SrGaAl, (11$\bar{2}$0) slab, thickness ~11 Å, Cd replacing the outermost Al atoms
functional: DFT (PBE)
electron work function: 3.65 eV

(11$\bar{2}$0) ZnAl$_3$C$_3$ surface (No. 160), film 6.8 angstroms in thickness
functional: DFT (PBEsol)
electron work function: 4.92 eV

GeBiSbTe₄, boron at the germanium position (B_Ge) in a sheet, site fraction 1/4
functional: DFT (PBE)
remark: doubtful
electron work function: 4.19 eV

YAs, (001) slab, thickness ~12 Å, Sc replacing the outermost Y atoms
functional: DFT (r2SCAN)
electron work function: 4.47 eV

(1 1 0) WNi surface (No. 123), film 3.7 angstroms in thickness
functional: DFT (r2SCAN)
electron work function: 4.39 eV

(0 1 0) CoPtAl$_2$ surface (No. 26), film 15.5 angstroms in thickness
functional: DFT (PBEsol)
electron work function: 4.88 eV

(0 0 1) orthorhombic PtSi surface (No. 62), film 12.0 angstroms in thickness
functional: DFT (PBE)
electron work function: 4.70 eV
expt.: PtSi (Pnma): work function 4.97 eV

(1 1 0) NiH surface (No. 225), film 3.9 angstroms in thickness
functional: DFT-LDA
electron work function: 4.27 eV

Ni2GeSi (Pmm2), (110) surface, 9.0 Å film
functional: DFT (PBEsol)
electron work function: 4.75 eV

TaNbC2 (R-3m), (010) surface, 4.7 Å film
functional: DFT (PBEsol)
electron work function: 4.16 eV

(1 0 0) TiSi surface (No. 65), film 7.2 angstroms in thickness
functional: r²SCAN+rVV10
electron work function: 3.92 eV

RuNiGeSi (P21), (001) surface, 13.9 Å film
functional: DFT (PBE)
electron work function: 4.29 eV

MnP (Pnma), (100) surface, 7.7 Å film
functional: RPBE
electron work function: 4.69 eV

NiB, (001) slab, thickness ~9 Å, P replacing the outermost B atoms
functional: revPBE
electron work function: 4.63 eV

CoRu, (001) slab, thickness ~12 Å, Al replacing the outermost Ru atoms
functional: DFT (r2SCAN)
remark: doubtful
electron work function: 4.46 eV

TaMoS$_4$ (No. 6), freestanding sheet, 2-layer-thick film
functional: PBE+D3(BJ)
electron work function: 5.92 eV

(0 0 1) MnP-type CrP surface, film 8.8 angstroms in thickness
functional: DFT (PBEsol)
remark: doubtful
electron work function: 4.91 eV

(1 0 0) TiNiSi$_2$ surface (No. 31), film 7.6 angstroms in thickness
functional: DFT (PBEsol)
electron work function: 4.46 eV

MoReS4 (C2/m), sheet, 1 layer
functional: optB88-vdW
electron work function: 4.70 eV

(10$\bar{1}$0) Cu$_2$Al$_3$ surface (No. 164), film 10.8 angstroms in thickness
functional: DFT (PBEsol)
electron work function: 4.52 eV

(11$\bar{2}$0) NiAs-type LaI surface, film 8.0 angstroms in thickness
functional: DFT (PBEsol)
electron work function: 2.21 eV

HgIn (R-3m), (11-20) surface, 9.3 Å film
functional: DFT (PBE)
electron work function: 3.89 eV

LaYC2I2 (Cm), sheet, 2 layers
functional: WC
remark: doubtful
electron work function: 4.58 eV

(11$\bar{2}$0) rhombohedral Bi surface, film 11.5 angstroms in thickness
functional: DFT-LDA
electron work function: 4.52 eV
expt.: Bi (rhombohedral, R-3m): work function 4.34 eV